Computed values

r²SCAN with the gap of HSE06, with independent particles gives rhombohedral VTiO3 (R3c) a film's extinction coefficient k at 365 nm of 0.09 and a film's refractive index n at 365 nm of 1.31.

r2SCAN meta-GGA predicts that the (121) orthorhombic CoFeMg surface (Imma) has a surface energy of 1.77 J/m2.

AMSET without the carriers' screening of phonons (r²SCAN's bands fitted to HSE06's, with spin-orbit coupling) gives orthorhombic ZnCu2GeTe2S2 (Pmn2_1) a share of polar phonons in the pure crystal's scattering of electrons at 600 K of 75 %, a ratio of the best axis's peak power factor with electrons at 600 K by AMSET to the worst axis's at that doping of 7.3, a peak power factor with electrons at 600 K by AMSET along the best axis of 35.3 μW/(cm K²), a conductivity with 10¹⁹ electrons per cm³ at 600 K by AMSET of 33 S/cm and a mobility with 10¹⁹ electrons per cm³ at 600 K by AMSET of 21 cm²/(V s).

r²SCAN+rVV10 gives Zn3BeTe4 (I-42m) a density of 5.59 g/cm³, an energy above competing phases of 6 meV/atom and a cohesive energy of 2.88 eV/atom.

r²SCAN+U gives monoclinic CrMgBaF7 (P2_1/c) a shear modulus of 34 GPa and a Young's modulus of 87 GPa.

r²SCAN+rVV10 gives tetragonal Bi2SrLi2 (P4/nmm) a density of 6.49 g/cm³, an energy above competing phases of 10 meV/atom, a cohesive energy of 2.82 eV/atom and a states at Fermi level of 0.27 per eV per atom.

GGA-PBEsol gives trigonal GaGeO3 (P-31m) (temperature: 300) a lattice thermal conductivity in its best direction at 300 K by the Boltzmann equation in PBEsol of 26.73 W/(m K), a mean lattice thermal conductivity with one isotope of each element at 300 K by the Boltzmann equation in PBEsol of 24.15 W/(m K), a share of the heat-carrying phonons' scattering that is by four-phonon collisions at 300 K by the Boltzmann equation in PBEsol of 3.5 %, a free path beyond which half of the heat is carried at 300 K by the Boltzmann equation in PBEsol of 170.3 nm, a lattice thermal conductivity along a at 300 K by the Boltzmann equation in PBEsol of 26.73 W/(m K) and a lattice thermal conductivity along b at 300 K by the Boltzmann equation in PBEsol of 26.73 W/(m K).

Boltzmann equation in r²SCAN+rVV10 predicts that tetragonal GaCd2CuTe4 (I-4) (temperature: 300) has a mean lattice thermal conductivity at 300 K by the Boltzmann equation in r2SCAN of 4.64 W/(m K), a lattice thermal conductivity in its worst direction at 300 K by the Boltzmann equation in r2SCAN of 4.34 W/(m K), a ratio of the best direction's lattice thermal conductivity to the worst's at 300 K by the Boltzmann equation in r2SCAN of 1.11 and a mean width of the phonons, as a share of their frequency, in r2SCAN with dispersion forces at 300 K of 1.8 %.

r2SCAN meta-GGA gives monoclinic Hf5Ge4 (P2_1/c) a net magnetic moment of 0.00 μB/atom.

r²SCAN, quasi-harmonic to first order predicts that orthorhombic Pd2CaSi (Pnma) has a mean linear thermal expansion at 300 K by r2SCAN of 13.3 10⁻⁶/K, a mean linear thermal expansion from 300 to 1000 K by r2SCAN of 14.01 10⁻⁶/K, a mean Grüneisen parameter at 300 K by r2SCAN of 1.90 and a thermal pressure coefficient at 300 K by r2SCAN of 4.19 MPa/K.

r2SCAN meta-GGA gives tetragonal Fe3Tb2Si5 (P4/mnc) a density of 7.09 g/cm³, an energy above competing phases of 6 meV/atom and a states at Fermi level of 0.27 per eV per atom.

r2SCAN meta-GGA predicts that pyrite-type PtP2 (Pa-3) has a formation energy of -0.79 eV/atom.

r2SCAN meta-GGA gives the (110) orthorhombic Ta3TiB4 surface (Pmm2) a surface energy of 3.43 J/m2.

GGA-PBEsol predicts that rhombohedral Ni3Gd (R-3m) has a mean spin polarisation of a current that phonons alone scatter of -46 %, a largest spin polarisation along any direction of a current that phonons alone scatter of 47 %, a size of the mean spin polarisation of a current that phonons alone scatter of 46 % and a phonon-limited resistivity at 300 K along the best direction of 54.22 μΩ cm.

r²SCAN+rVV10 gives tetragonal Be4CdTe5 (I-4) (temperature: 300) a lattice thermal conductivity along c at 300 K by the Boltzmann equation in r2SCAN of 11.46 W/(m K).

r2SCAN meta-GGA gives rhombohedral Ag6TeO8 (R-3) a volume of 13.9 Å³/atom.

r2SCAN meta-GGA predicts that monoclinic palladium(II) sulfate (C2/c) has a net magnetic moment of 0.00 μB/atom.

r2SCAN meta-GGA predicts that tetragonal In2MgLi5 (P4_2/mcm) has a volume of 18.9 Å³/atom.

In the lab, Cu2FeSnSe4 (stannite, I-42m) shows an optical gap of 1.18 eV (approximate, film grown at 400 C, UV-visible spectrophotometry). HSE06 hybrid DFT gives stannite-type CFTSe a calculated least direct gap of 1.03 eV.

r²SCAN+U gives Sr2FeAlO6 (Fm-3m) a bulk modulus of 162 GPa.

DD-r²SCANH with spin-orbit coupling predicts that BaBi2Ta2O9 (I4/mmm) has a calculated band gap of 3.69 eV.

r2SCAN meta-GGA gives tetragonal GaCdAgTe3 (I-42d) a shear modulus of 16 GPa and a Young's modulus of 43 GPa.

PBEsol, with the gap widened to HSE06's predicts that defect chalcopyrite Al2CdTe4 has an electronic permittivity with the gap widened to HSE06's of 7.2 and a static permittivity with the gap widened to HSE06's of 9.7.

r²SCAN+rVV10 gives tetragonal ordered ZnTe0.25Se0.75 (I-42m) a volume of 23.8 Å³/atom.